| formula | functional | energy referenced to the starting point [eV] |
|---|---|---|
| Si: silicon with 1 B and 1 F added, and 3 Si removed, in charge state −1, structure 76610e | PBEsol | -0.56 |